Relaxed structures from a DFT study of vanadium on W's site in free-standing monolayer WSi2N4

They can include metastable forms and reference structures, such as a clean host or a free molecule. Learned potentials proposed many of the starting structures, and made any amorphous part.

A slab (N144Si72VW35, charge +1), relaxed in HSE06:
252
Lattice="17.3367 0 0 -8.6683 15.014 0 0 0 23" pbc="T T F"
N 4.332 0.834 8.043
N 7.223 0.834 8.04
N 10.114 0.834 8.04
N 13.004 0.834 8.043
N 15.894 0.833 8.05
N 2.889 3.335 8.043
N 5.778 3.336 8.04
N 8.668 3.336 8.039
N 11.558 3.336 8.04
N 14.448 3.335 8.043
N -1.445 5.836 8.041
N 1.444 5.836 8.041
N 4.334 5.838 8.04
N 7.224 5.839 8.039
N 10.113 5.839 8.039
N 13.002 5.838 8.04
N -2.89 8.341 8.039
N 0 8.34 8.039
N 2.89 8.341 8.039
N 5.779 8.341 8.04
N 8.668 8.342 8.04
N 11.557 8.341 8.04
N -4.337 10.845 8.041
N -1.445 10.844 8.039
N 1.445 10.844 8.039
N 4.336 10.845 8.041
N 7.225 10.845 8.043
N 10.112 10.845 8.043
N -2.892 13.347 8.041
N 0 13.346 8.039
N 2.892 13.347 8.041
N 8.668 13.348 8.05
N 1.442 0.833 8.05
N 0 3.329 8.053
N -5.786 13.35 8.053
N 5.785 13.35 8.053
Si 2.885 1.665 8.528
Si 5.777 1.668 8.525
Si 8.668 1.668 8.524
Si 11.56 1.668 8.525
Si 14.452 1.665 8.528
Si -1.443 4.166 8.528
Si 1.443 4.166 8.528
Si 4.333 4.169 8.525
Si 7.223 4.17 8.524
Si 10.113 4.17 8.524
Si 13.004 4.169 8.525
Si -2.889 6.672 8.524
Si 0 6.671 8.524
Si 2.889 6.672 8.524
Si 5.779 6.673 8.524
Si 8.668 6.673 8.524
Si 11.558 6.673 8.524
Si -4.335 9.176 8.524
Si -1.445 9.175 8.523
Si 1.445 9.175 8.523
Si 4.335 9.176 8.524
Si 7.224 9.177 8.525
Si 10.112 9.177 8.525
Si -5.782 11.681 8.528
Si -2.891 11.678 8.524
Si 0 11.678 8.523
Si 2.891 11.678 8.524
Si 5.782 11.681 8.528
Si 8.668 11.683 8.528
Si -4.339 14.181 8.528
Si -1.446 14.18 8.524
Si 1.446 14.18 8.524
Si 4.338 14.181 8.528
Si 0 1.659 8.556
Si -7.231 14.184 8.557
Si 7.231 14.184 8.556
N 0 1.643 10.291
N 2.883 1.665 10.267
N 5.777 1.667 10.264
N 8.668 1.668 10.262
N 11.559 1.667 10.263
N 14.453 1.665 10.266
N -1.443 4.169 10.267
N 1.443 4.169 10.267
N 4.332 4.17 10.264
N 7.223 4.17 10.262
N 10.114 4.17 10.262
N 13.004 4.17 10.263
N -2.889 6.673 10.262
N 0 6.675 10.262
N 2.889 6.673 10.262
N 5.778 6.673 10.262
N 8.668 6.674 10.262
N 11.558 6.673 10.262
N -4.334 9.176 10.262
N -1.444 9.175 10.261
N 1.444 9.175 10.262
N 4.333 9.176 10.262
N 7.223 9.177 10.263
N 10.113 9.177 10.263
N -5.779 11.68 10.267
N -2.888 11.677 10.262
N 0 11.677 10.261
N 2.888 11.677 10.262
N 5.779 11.68 10.267
N 8.668 11.685 10.267
N -7.245 14.192 10.291
N -4.336 14.179 10.267
N -1.445 14.179 10.262
N 1.445 14.179 10.262
N 4.336 14.179 10.267
N 7.245 14.192 10.291
V 0 0 11.5
W 5.778 -0.001 11.5
W 8.668 -0.001 11.5
W 11.558 -0.001 11.5
W -1.432 2.494 11.5
W 1.432 2.494 11.5
W 4.328 2.499 11.5
W 7.223 2.501 11.5
W 10.114 2.501 11.5
W 13.008 2.499 11.5
W -2.889 5.004 11.5
W 0 5.006 11.5
W 2.888 5.004 11.5
W 5.777 5.005 11.5
W 8.668 5.005 11.5
W 11.559 5.004 11.5
W -4.333 7.508 11.5
W -1.444 7.508 11.5
W 1.444 7.508 11.5
W 4.333 7.508 11.5
W 7.223 7.508 11.5
W 10.113 7.508 11.5
W -5.779 10.01 11.5
W -2.888 10.009 11.5
W 0 10.009 11.5
W 2.888 10.009 11.5
W 5.779 10.01 11.5
W 8.668 10.016 11.5
W -7.225 12.527 11.5
W -4.333 12.511 11.5
W -1.444 12.51 11.5
W 1.444 12.51 11.5
W 4.333 12.511 11.5
W 7.225 12.527 11.5
W -5.792 15.007 11.5
W 5.792 15.008 11.5
N 0 1.643 12.709
N 2.883 1.664 12.734
N 5.777 1.667 12.737
N 8.668 1.668 12.738
N 11.559 1.667 12.737
N 14.453 1.665 12.734
N -1.443 4.169 12.733
N 1.443 4.169 12.733
N 4.332 4.17 12.737
N 7.223 4.17 12.738
N 10.114 4.17 12.738
N 13.004 4.17 12.737
N -2.889 6.673 12.738
N 0 6.675 12.738
N 2.889 6.673 12.738
N 5.778 6.673 12.738
N 8.668 6.674 12.738
N 11.558 6.673 12.738
N -4.334 9.176 12.738
N -1.444 9.175 12.738
N 1.444 9.175 12.738
N 4.333 9.176 12.738
N 7.223 9.177 12.737
N 10.113 9.177 12.737
N -5.779 11.68 12.733
N -2.888 11.677 12.738
N 0 11.677 12.738
N 2.888 11.677 12.738
N 5.779 11.68 12.733
N 8.668 11.685 12.733
N -7.245 14.192 12.709
N -4.336 14.179 12.733
N -1.445 14.179 12.738
N 1.445 14.179 12.738
N 4.336 14.179 12.733
N 7.245 14.192 12.709
Si 0 1.66 14.444
Si -7.231 14.184 14.444
Si 7.231 14.184 14.444
Si 2.884 1.665 14.472
Si 5.777 1.668 14.475
Si 8.668 1.668 14.476
Si 11.56 1.668 14.475
Si 14.452 1.665 14.472
Si -1.443 4.166 14.472
Si 1.443 4.166 14.472
Si 4.333 4.169 14.475
Si 7.223 4.17 14.476
Si 10.113 4.17 14.476
Si 13.004 4.169 14.475
Si -2.889 6.672 14.476
Si 0 6.671 14.476
Si 2.889 6.672 14.476
Si 5.779 6.673 14.476
Si 8.668 6.673 14.476
Si 11.558 6.673 14.476
Si -4.335 9.176 14.476
Si -1.445 9.175 14.477
Si 1.445 9.175 14.477
Si 4.335 9.176 14.476
Si 7.224 9.177 14.475
Si 10.112 9.177 14.475
Si -5.782 11.681 14.472
Si -2.891 11.678 14.476
Si 0 11.678 14.477
Si 2.891 11.678 14.476
Si 5.782 11.681 14.472
Si 8.668 11.683 14.472
Si -4.339 14.181 14.472
Si -1.446 14.18 14.476
Si 1.446 14.18 14.476
Si 4.338 14.181 14.472
N 0 3.329 14.947
N -5.786 13.35 14.947
N 5.786 13.35 14.947
N 1.442 0.833 14.95
N 4.332 0.834 14.957
N 7.223 0.834 14.96
N 10.114 0.834 14.96
N 13.004 0.834 14.957
N 15.894 0.833 14.95
N 2.889 3.335 14.957
N 5.778 3.336 14.96
N 8.668 3.336 14.961
N 11.558 3.336 14.96
N 14.448 3.335 14.957
N -1.445 5.836 14.959
N 1.444 5.836 14.959
N 4.334 5.838 14.96
N 7.224 5.839 14.961
N 10.113 5.839 14.961
N 13.002 5.838 14.96
N -2.89 8.341 14.961
N 0 8.34 14.961
N 2.89 8.341 14.961
N 5.779 8.341 14.96
N 8.668 8.342 14.96
N 11.557 8.342 14.96
N -4.337 10.845 14.959
N -1.445 10.844 14.961
N 1.445 10.844 14.961
N 4.336 10.845 14.959
N 7.225 10.845 14.957
N 10.112 10.845 14.957
N -2.892 13.347 14.959
N 0 13.346 14.961
N 2.892 13.347 14.959
N 8.668 13.348 14.95

A slab (N144Si72VW35, net moment 1 μB), relaxed in HSE06:
252
Lattice="17.3367 0 0 -8.6683 15.014 0 0 0 23" pbc="T T F"
N 1.441 0.832 8.045
N 4.332 0.834 8.035
N 7.223 0.835 8.032
N 10.113 0.835 8.032
N 13.004 0.834 8.035
N 15.895 0.832 8.045
N 0 3.331 8.045
N 2.889 3.335 8.036
N 5.779 3.336 8.032
N 8.668 3.337 8.032
N 11.558 3.336 8.032
N 14.448 3.335 8.035
N -1.445 5.837 8.033
N 1.444 5.837 8.033
N 4.334 5.838 8.032
N 7.224 5.839 8.032
N 10.113 5.839 8.032
N 13.002 5.838 8.032
N -2.89 8.341 8.031
N 0 8.341 8.031
N 2.89 8.341 8.031
N 5.779 8.341 8.032
N 8.668 8.342 8.032
N 11.557 8.342 8.032
N -4.336 10.845 8.033
N -1.445 10.844 8.031
N 1.445 10.844 8.031
N 4.336 10.845 8.033
N 7.225 10.845 8.035
N 10.112 10.845 8.035
N -5.784 13.349 8.044
N -2.891 13.347 8.033
N 0 13.346 8.031
N 2.891 13.347 8.033
N 5.784 13.349 8.044
N 8.668 13.35 8.045
Si 2.885 1.666 8.529
Si 5.777 1.668 8.525
Si 8.668 1.668 8.525
Si 11.559 1.668 8.525
Si 14.452 1.666 8.529
Si -1.444 4.168 8.528
Si 1.444 4.168 8.528
Si 4.333 4.169 8.525
Si 7.223 4.17 8.525
Si 10.113 4.171 8.525
Si 13.003 4.169 8.525
Si -2.889 6.672 8.525
Si 0 6.672 8.524
Si 2.889 6.672 8.525
Si 5.779 6.673 8.525
Si 8.668 6.673 8.525
Si 11.558 6.673 8.525
Si -4.335 9.176 8.525
Si -1.445 9.175 8.524
Si 1.445 9.175 8.524
Si 4.335 9.176 8.525
Si 7.224 9.177 8.525
Si 10.112 9.177 8.525
Si -5.781 11.679 8.528
Si -2.89 11.678 8.524
Si 0 11.678 8.524
Si 2.89 11.678 8.524
Si 5.781 11.679 8.528
Si 8.668 11.683 8.529
Si -4.337 14.181 8.528
Si -1.445 14.18 8.525
Si 1.445 14.18 8.525
Si 4.337 14.18 8.528
Si 0 1.663 8.555
Si -7.228 14.182 8.554
Si 7.228 14.182 8.555
N 0 1.663 10.288
N 2.88 1.663 10.263
N 5.777 1.668 10.259
N 8.668 1.668 10.259
N 11.559 1.668 10.259
N 14.456 1.663 10.263
N -1.444 4.173 10.263
N 1.444 4.173 10.263
N 4.333 4.17 10.259
N 7.223 4.17 10.258
N 10.113 4.17 10.258
N 13.003 4.17 10.259
N -2.889 6.674 10.258
N 0 6.676 10.258
N 2.889 6.674 10.258
N 5.779 6.673 10.259
N 8.668 6.673 10.258
N 11.558 6.673 10.259
N -4.334 9.175 10.258
N -1.444 9.175 10.258
N 1.444 9.175 10.258
N 4.334 9.175 10.258
N 7.224 9.177 10.259
N 10.113 9.177 10.259
N -5.776 11.677 10.262
N -2.887 11.676 10.258
N 0 11.677 10.258
N 2.887 11.676 10.258
N 5.776 11.677 10.263
N 8.669 11.688 10.263
N -7.228 14.182 10.288
N -4.332 14.178 10.263
N -1.444 14.18 10.258
N 1.444 14.18 10.258
N 4.332 14.178 10.263
N 7.229 14.183 10.288
V -0.001 0 11.5
W 5.78 0.001 11.5
W 8.668 0 11.5
W 11.556 0.001 11.5
W -1.432 2.503 11.5
W 1.432 2.503 11.5
W 4.328 2.499 11.5
W 7.223 2.502 11.5
W 10.114 2.502 11.5
W 13.008 2.499 11.5
W -2.891 5.005 11.5
W 0 5.01 11.5
W 2.891 5.006 11.5
W 5.778 5.004 11.5
W 8.668 5.005 11.5
W 11.558 5.004 11.5
W -4.334 7.507 11.5
W -1.445 7.508 11.5
W 1.444 7.508 11.5
W 4.334 7.507 11.5
W 7.224 7.508 11.5
W 10.113 7.508 11.5
W -5.779 10.008 11.5
W -2.888 10.009 11.5
W 0 10.009 11.5
W 2.888 10.009 11.5
W 5.779 10.008 11.5
W 8.668 10.016 11.5
W -7.217 12.522 11.5
W -4.33 12.509 11.5
W -1.444 12.511 11.5
W 1.444 12.511 11.5
W 4.33 12.509 11.5
W 7.217 12.522 11.5
W -5.785 15.003 11.5
W 5.785 15.003 11.5
N 0 1.663 12.712
N 2.88 1.663 12.737
N 5.777 1.668 12.741
N 8.668 1.668 12.742
N 11.559 1.668 12.741
N 14.456 1.663 12.737
N -1.444 4.173 12.738
N 1.444 4.174 12.738
N 4.333 4.17 12.741
N 7.223 4.17 12.742
N 10.113 4.17 12.742
N 13.003 4.17 12.741
N -2.89 6.674 12.742
N 0 6.676 12.742
N 2.889 6.673 12.742
N 5.779 6.673 12.742
N 8.668 6.674 12.742
N 11.558 6.673 12.742
N -4.334 9.175 12.742
N -1.445 9.176 12.742
N 1.444 9.175 12.742
N 4.334 9.175 12.742
N 7.224 9.177 12.741
N 10.113 9.177 12.741
N -5.776 11.677 12.737
N -2.887 11.676 12.742
N 0 11.677 12.742
N 2.887 11.676 12.742
N 5.776 11.677 12.737
N 8.668 11.688 12.737
N -7.228 14.182 12.712
N -4.332 14.178 12.737
N -1.444 14.18 12.742
N 1.444 14.18 12.742
N 4.332 14.178 12.738
N 7.228 14.182 12.712
Si 0 1.663 14.445
Si -7.228 14.183 14.445
Si 7.228 14.183 14.445
Si 2.885 1.666 14.471
Si 5.777 1.668 14.475
Si 8.668 1.668 14.475
Si 11.559 1.668 14.475
Si 14.451 1.666 14.471
Si -1.444 4.168 14.472
Si 1.444 4.168 14.472
Si 4.333 4.169 14.475
Si 7.223 4.17 14.475
Si 10.113 4.171 14.475
Si 13.003 4.169 14.475
Si -2.889 6.672 14.476
Si 0 6.672 14.476
Si 2.889 6.672 14.476
Si 5.779 6.673 14.475
Si 8.668 6.673 14.475
Si 11.558 6.673 14.475
Si -4.335 9.176 14.475
Si -1.445 9.175 14.476
Si 1.445 9.175 14.476
Si 4.335 9.176 14.476
Si 7.224 9.177 14.475
Si 10.112 9.177 14.475
Si -5.781 11.679 14.472
Si -2.89 11.678 14.476
Si 0 11.678 14.476
Si 2.89 11.678 14.476
Si 5.781 11.68 14.472
Si 8.668 11.683 14.471
Si -4.337 14.18 14.472
Si -1.445 14.18 14.475
Si 1.445 14.18 14.476
Si 4.336 14.181 14.472
N 1.441 0.832 14.955
N 4.332 0.834 14.964
N 7.223 0.834 14.968
N 10.113 0.835 14.968
N 13.004 0.834 14.965
N 15.895 0.832 14.955
N 0 3.331 14.956
N 2.889 3.335 14.965
N 5.778 3.336 14.968
N 8.668 3.337 14.968
N 11.558 3.336 14.968
N 14.448 3.335 14.965
N -1.445 5.837 14.967
N 1.445 5.837 14.967
N 4.334 5.838 14.968
N 7.224 5.839 14.968
N 10.113 5.839 14.968
N 13.002 5.838 14.968
N -2.89 8.341 14.969
N 0 8.341 14.969
N 2.89 8.341 14.969
N 5.78 8.342 14.968
N 8.668 8.342 14.968
N 11.557 8.342 14.968
N -4.336 10.845 14.967
N -1.445 10.844 14.969
N 1.445 10.844 14.969
N 4.336 10.845 14.967
N 7.225 10.845 14.964
N 10.112 10.845 14.964
N -5.784 13.349 14.955
N -2.891 13.347 14.967
N 0 13.346 14.969
N 2.891 13.347 14.967
N 5.784 13.349 14.956
N 8.668 13.35 14.955

A slab (N144Si72VW35, charge -1), relaxed in r2SCAN+rVV10:
252
Lattice="17.354 0 0 -8.677 15.029 0 0 0 23" pbc="T T F"
N 1.445 0.834 8.025
N 4.338 0.835 8.02
N 7.231 0.835 8.019
N 10.122 0.835 8.019
N 13.015 0.835 8.02
N 15.908 0.834 8.025
N 0 3.335 8.027
N 2.892 3.34 8.02
N 5.785 3.34 8.019
N 8.677 3.34 8.019
N 11.568 3.34 8.019
N 14.461 3.34 8.021
N -1.446 5.844 8.019
N 1.446 5.844 8.019
N 4.338 5.844 8.019
N 7.23 5.844 8.019
N 10.123 5.844 8.019
N 13.015 5.844 8.019
N -2.893 8.349 8.019
N 0 8.349 8.018
N 2.892 8.349 8.019
N 5.784 8.349 8.019
N 8.677 8.349 8.019
N 11.569 8.349 8.019
N -4.34 10.855 8.019
N -1.447 10.854 8.018
N 1.446 10.854 8.018
N 4.339 10.854 8.019
N 7.231 10.854 8.02
N 10.123 10.854 8.02
N -5.789 13.361 8.026
N -2.894 13.359 8.019
N 0 13.359 8.018
N 2.893 13.359 8.019
N 5.789 13.361 8.026
N 8.676 13.36 8.024
Si -0.001 1.661 8.55
Si 2.887 1.667 8.521
Si 5.782 1.669 8.518
Si 8.677 1.669 8.518
Si 11.571 1.669 8.519
Si 14.466 1.667 8.522
Si -1.444 4.17 8.521
Si 1.443 4.17 8.521
Si 4.336 4.173 8.519
Si 7.23 4.174 8.518
Si 10.123 4.174 8.518
Si 13.017 4.173 8.519
Si -2.892 6.678 8.518
Si 0 6.678 8.518
Si 2.891 6.678 8.518
Si 5.784 6.68 8.518
Si 8.677 6.68 8.518
Si 11.569 6.68 8.518
Si -4.34 9.186 8.518
Si -1.447 9.184 8.517
Si 1.446 9.184 8.517
Si 4.339 9.186 8.518
Si 7.231 9.187 8.518
Si 10.122 9.187 8.518
Si -5.788 11.693 8.521
Si -2.894 11.69 8.517
Si 0 11.689 8.517
Si 2.894 11.69 8.518
Si 5.787 11.693 8.521
Si 8.677 11.695 8.521
Si -7.239 14.198 8.549
Si -4.344 14.194 8.521
Si -1.448 14.194 8.518
Si 1.447 14.194 8.518
Si 4.343 14.194 8.521
Si 7.238 14.198 8.549
N 5.784 1.67 10.249
N 8.677 1.67 10.249
N 11.569 1.67 10.25
N 4.338 4.174 10.25
N 7.231 4.175 10.25
N 10.123 4.175 10.25
N 13.015 4.174 10.25
N -2.892 6.679 10.249
N 0 6.68 10.249
N 2.892 6.679 10.249
N 5.784 6.679 10.249
N 8.677 6.679 10.249
N 11.569 6.679 10.249
N -4.339 9.185 10.249
N -1.446 9.184 10.249
N 1.446 9.184 10.249
N 4.338 9.185 10.249
N 7.23 9.185 10.249
N 10.123 9.185 10.249
N -2.892 11.689 10.249
N 0 11.689 10.249
N 2.892 11.689 10.249
N -1.447 14.194 10.249
N 1.446 14.194 10.249
N -0.001 1.647 10.27
N 2.888 1.668 10.25
N 14.464 1.668 10.251
N -1.445 4.172 10.251
N 1.444 4.172 10.251
N -5.786 11.691 10.25
N 5.785 11.692 10.251
N 8.677 11.693 10.25
N -7.252 14.206 10.269
N -4.341 14.193 10.25
N 4.341 14.194 10.251
N 7.251 14.206 10.269
V -0.001 0 11.5
W 5.781 0 11.5
W 8.677 0 11.5
W 11.572 0 11.5
W -1.436 2.49 11.5
W 1.435 2.491 11.5
W 4.334 2.502 11.5
W 7.23 2.504 11.5
W 10.124 2.504 11.5
W 13.019 2.503 11.5
W -2.891 5.006 11.5
W -0.001 5.007 11.5
W 2.89 5.006 11.5
W 5.783 5.009 11.5
W 8.677 5.009 11.5
W 11.57 5.009 11.5
W -4.339 7.515 11.5
W -1.446 7.514 11.5
W 1.446 7.514 11.5
W 4.338 7.515 11.5
W 7.23 7.515 11.5
W 10.123 7.515 11.5
W -5.787 10.022 11.5
W -2.893 10.02 11.5
W 0 10.019 11.5
W 2.892 10.02 11.5
W 5.786 10.023 11.5
W 8.677 10.024 11.5
W -7.238 12.54 11.499
W -4.341 12.525 11.5
W -1.447 12.524 11.5
W 1.446 12.524 11.5
W 4.34 12.526 11.5
W 7.237 12.54 11.5
W -5.802 15.026 11.499
W 5.802 15.027 11.5
N -0.001 1.646 12.731
N 2.889 1.667 12.749
N -1.445 4.172 12.75
N 1.444 4.172 12.75
N -5.786 11.692 12.749
N 5.785 11.692 12.749
N 8.677 11.693 12.749
N -7.251 14.206 12.73
N -4.342 14.194 12.749
N 4.341 14.194 12.749
N 7.251 14.206 12.731
N 5.784 1.669 12.751
N 8.677 1.67 12.751
N 11.569 1.669 12.751
N 14.464 1.668 12.75
N 4.338 4.174 12.751
N 7.23 4.174 12.751
N 10.123 4.175 12.751
N 13.015 4.174 12.751
N -2.893 6.679 12.751
N 0 6.68 12.751
N 2.892 6.679 12.751
N 5.784 6.679 12.751
N 8.677 6.679 12.751
N 11.569 6.68 12.751
N -4.339 9.185 12.751
N -1.447 9.184 12.751
N 1.446 9.184 12.751
N 4.338 9.185 12.751
N 7.231 9.185 12.75
N 10.123 9.185 12.75
N -2.892 11.689 12.751
N 0 11.689 12.751
N 2.892 11.689 12.751
N -1.447 14.194 12.751
N 1.446 14.194 12.751
Si -0.001 1.661 14.451
Si 2.887 1.667 14.478
Si 5.782 1.669 14.482
Si 8.677 1.669 14.482
Si 11.571 1.669 14.482
Si 14.466 1.667 14.479
Si -1.445 4.17 14.479
Si 1.443 4.17 14.479
Si 4.336 4.173 14.482
Si 7.23 4.174 14.482
Si 10.124 4.174 14.482
Si 13.017 4.173 14.482
Si -2.892 6.678 14.482
Si -0.001 6.677 14.483
Si 2.891 6.678 14.483
Si 5.784 6.68 14.482
Si 8.677 6.68 14.482
Si 11.569 6.68 14.482
Si -4.34 9.186 14.482
Si -1.447 9.184 14.483
Si 1.446 9.184 14.483
Si 4.339 9.186 14.482
Si 7.231 9.187 14.482
Si 10.123 9.187 14.482
Si -5.787 11.694 14.479
Si -2.894 11.69 14.482
Si 0 11.689 14.483
Si 2.893 11.69 14.482
Si 5.787 11.694 14.479
Si 8.677 11.695 14.478
Si -7.238 14.198 14.45
Si -4.344 14.194 14.479
Si -1.448 14.194 14.482
Si 1.447 14.194 14.482
Si 4.343 14.195 14.479
Si 7.237 14.199 14.45
N 1.445 0.835 14.974
N 4.338 0.835 14.98
N 7.231 0.835 14.981
N 10.123 0.835 14.982
N 13.015 0.835 14.981
N 15.907 0.835 14.976
N -0.001 3.334 14.974
N 2.892 3.34 14.98
N 5.785 3.34 14.981
N 8.677 3.34 14.981
N 11.569 3.34 14.981
N 14.461 3.339 14.98
N -1.447 5.843 14.981
N 1.446 5.843 14.981
N 4.338 5.844 14.981
N 7.231 5.844 14.981
N 10.123 5.844 14.981
N 13.015 5.844 14.981
N -2.893 8.349 14.982
N -0.001 8.349 14.982
N 2.892 8.349 14.982
N 5.784 8.349 14.981
N 8.677 8.349 14.981
N 11.569 8.349 14.981
N -4.339 10.855 14.981
N -1.447 10.854 14.982
N 1.446 10.854 14.982
N 4.339 10.855 14.981
N 7.231 10.854 14.979
N 10.123 10.854 14.979
N -5.789 13.362 14.973
N -2.893 13.359 14.981
N 0 13.359 14.982
N 2.893 13.36 14.981
N 5.788 13.363 14.974
N 8.676 13.361 14.974

A slab (N144Si72VW35, charge -1), relaxed in HSE06:
252
Lattice="17.3367 0 0 -8.6683 15.014 0 0 0 23" pbc="T T F"
N 1.443 0.833 8.032
N 4.333 0.834 8.027
N 7.223 0.834 8.028
N 10.113 0.834 8.028
N 13.003 0.834 8.028
N 15.893 0.833 8.032
N 0 3.33 8.034
N 2.889 3.336 8.027
N 5.779 3.336 8.028
N 8.668 3.336 8.028
N 11.558 3.336 8.028
N 14.447 3.336 8.028
N -1.445 5.837 8.028
N 1.444 5.837 8.028
N 4.334 5.838 8.028
N 7.223 5.839 8.028
N 10.113 5.839 8.028
N 13.002 5.838 8.028
N -2.89 8.341 8.028
N 0 8.34 8.028
N 2.89 8.341 8.028
N 5.779 8.341 8.028
N 8.668 8.341 8.028
N 11.557 8.341 8.028
N -4.336 10.844 8.027
N -1.445 10.844 8.028
N 1.445 10.844 8.028
N 4.336 10.845 8.028
N 7.224 10.844 8.028
N 10.112 10.844 8.027
N -5.784 13.349 8.034
N -2.891 13.346 8.027
N 0 13.346 8.028
N 2.891 13.347 8.028
N 5.784 13.349 8.034
N 8.668 13.347 8.031
Si 2.883 1.665 8.53
Si 5.776 1.667 8.527
Si 8.668 1.667 8.527
Si 11.561 1.667 8.527
Si 14.453 1.665 8.53
Si -1.442 4.165 8.53
Si 1.442 4.165 8.53
Si 4.331 4.168 8.527
Si 7.222 4.17 8.527
Si 10.114 4.17 8.527
Si 13.005 4.168 8.528
Si -2.888 6.671 8.527
Si 0 6.67 8.527
Si 2.888 6.671 8.527
Si 5.778 6.673 8.527
Si 8.668 6.674 8.527
Si 11.558 6.673 8.527
Si -4.335 9.177 8.527
Si -1.445 9.175 8.527
Si 1.445 9.175 8.527
Si 4.335 9.177 8.527
Si 7.224 9.179 8.527
Si 10.112 9.179 8.527
Si -5.782 11.683 8.529
Si -2.892 11.679 8.526
Si 0 11.678 8.527
Si 2.892 11.679 8.527
Si 5.782 11.683 8.53
Si 8.668 11.685 8.529
Si -4.341 14.18 8.529
Si -1.447 14.18 8.527
Si 1.447 14.18 8.527
Si 4.34 14.18 8.53
Si 0 1.659 8.559
Si -7.231 14.184 8.558
Si 7.231 14.184 8.558
N 0 1.642 10.278
N 2.885 1.666 10.258
N 5.778 1.668 10.258
N 8.668 1.668 10.258
N 11.559 1.668 10.258
N 14.452 1.666 10.259
N -1.443 4.167 10.26
N 1.443 4.167 10.259
N 4.333 4.17 10.258
N 7.223 4.17 10.258
N 10.113 4.17 10.258
N 13.003 4.17 10.258
N -2.889 6.672 10.258
N 0 6.672 10.258
N 2.889 6.672 10.258
N 5.778 6.673 10.258
N 8.668 6.673 10.258
N 11.558 6.673 10.258
N -4.335 9.176 10.258
N -1.445 9.175 10.258
N 1.445 9.175 10.258
N 4.334 9.176 10.258
N 7.224 9.176 10.258
N 10.113 9.176 10.258
N -5.781 11.681 10.259
N -2.89 11.678 10.258
N 0 11.678 10.258
N 2.89 11.678 10.258
N 5.781 11.681 10.259
N 8.668 11.683 10.258
N -7.246 14.193 10.278
N -4.338 14.18 10.259
N -1.446 14.18 10.258
N 1.446 14.18 10.258
N 4.338 14.18 10.259
N 7.246 14.193 10.278
V 0.001 0 11.5
W 5.774 0 11.5
W 8.668 0 11.5
W 11.562 0 11.5
W -1.433 2.486 11.5
W 1.433 2.487 11.5
W 4.33 2.5 11.5
W 7.222 2.502 11.5
W 10.114 2.502 11.5
W 13.007 2.5 11.5
W -2.887 5.001 11.5
W 0 5.001 11.5
W 2.887 5.001 11.5
W 5.777 5.004 11.5
W 8.668 5.005 11.5
W 11.559 5.004 11.5
W -4.334 7.507 11.5
W -1.445 7.506 11.5
W 1.444 7.506 11.5
W 4.334 7.507 11.5
W 7.223 7.508 11.5
W 10.113 7.508 11.5
W -5.781 10.013 11.5
W -2.89 10.01 11.5
W 0 10.009 11.5
W 2.89 10.01 11.5
W 5.781 10.013 11.5
W 8.668 10.014 11.5
W -7.232 12.53 11.499
W -4.337 12.513 11.5
W -1.446 12.512 11.5
W 1.446 12.512 11.5
W 4.337 12.514 11.5
W 7.231 12.53 11.5
W -5.798 15.012 11.499
W 5.798 15.012 11.5
N 0 1.642 12.722
N 2.885 1.666 12.741
N 5.778 1.668 12.742
N 8.668 1.668 12.742
N 11.559 1.668 12.742
N 14.452 1.665 12.742
N -1.443 4.167 12.741
N 1.442 4.167 12.741
N 4.333 4.17 12.742
N 7.223 4.17 12.742
N 10.113 4.17 12.742
N 13.003 4.17 12.742
N -2.889 6.672 12.742
N 0 6.672 12.742
N 2.889 6.672 12.742
N 5.778 6.673 12.742
N 8.668 6.673 12.742
N 11.558 6.673 12.742
N -4.335 9.176 12.742
N -1.445 9.175 12.742
N 1.445 9.175 12.742
N 4.334 9.176 12.742
N 7.224 9.176 12.742
N 10.113 9.176 12.742
N -5.781 11.681 12.74
N -2.89 11.678 12.742
N 0 11.678 12.742
N 2.89 11.678 12.742
N 5.781 11.681 12.741
N 8.668 11.682 12.741
N -7.245 14.193 12.722
N -4.339 14.18 12.74
N -1.446 14.18 12.742
N 1.446 14.18 12.742
N 4.338 14.18 12.741
N 7.246 14.193 12.722
Si 0 1.659 14.442
Si -7.231 14.184 14.441
Si 7.231 14.185 14.441
Si 2.883 1.665 14.47
Si 5.776 1.667 14.473
Si 8.668 1.667 14.473
Si 11.561 1.667 14.473
Si 14.453 1.665 14.471
Si -1.442 4.165 14.47
Si 1.442 4.165 14.47
Si 4.331 4.168 14.473
Si 7.222 4.17 14.473
Si 10.114 4.17 14.473
Si 13.005 4.168 14.473
Si -2.888 6.671 14.473
Si 0 6.67 14.473
Si 2.888 6.671 14.473
Si 5.778 6.673 14.473
Si 8.668 6.674 14.473
Si 11.558 6.673 14.473
Si -4.335 9.177 14.473
Si -1.445 9.175 14.473
Si 1.445 9.175 14.473
Si 4.335 9.177 14.473
Si 7.224 9.179 14.472
Si 10.112 9.179 14.472
Si -5.782 11.683 14.47
Si -2.892 11.679 14.473
Si 0 11.678 14.473
Si 2.892 11.679 14.473
Si 5.782 11.683 14.47
Si 8.668 11.685 14.47
Si -4.341 14.18 14.47
Si -1.447 14.18 14.473
Si 1.447 14.18 14.473
Si 4.34 14.18 14.47
N 1.443 0.833 14.968
N 4.333 0.834 14.972
N 7.223 0.834 14.972
N 10.113 0.834 14.972
N 13.003 0.834 14.973
N 15.893 0.834 14.968
N 0 3.33 14.966
N 2.889 3.336 14.972
N 5.778 3.336 14.972
N 8.668 3.336 14.972
N 11.558 3.336 14.973
N 14.447 3.335 14.973
N -1.445 5.837 14.972
N 1.444 5.837 14.972
N 4.334 5.838 14.972
N 7.223 5.839 14.972
N 10.113 5.839 14.972
N 13.002 5.838 14.972
N -2.89 8.341 14.972
N 0 8.341 14.972
N 2.89 8.341 14.972
N 5.779 8.341 14.972
N 8.668 8.341 14.972
N 11.557 8.341 14.972
N -4.336 10.845 14.972
N -1.445 10.844 14.972
N 1.445 10.844 14.972
N 4.336 10.845 14.972
N 7.224 10.844 14.972
N 10.112 10.844 14.971
N -5.784 13.349 14.965
N -2.891 13.347 14.972
N 0 13.346 14.972
N 2.891 13.347 14.972
N 5.784 13.349 14.966
N 8.668 13.348 14.967
